ordered ZnSe0.25S0.75 (P-43m, cubic), W interstitial (W_i), ordered phase of the alloy / DD-RSH-CAM (remark: a lower state may be missing; this method missed its lab check) / highest stable charge 3 e / lowest stable charge -1 e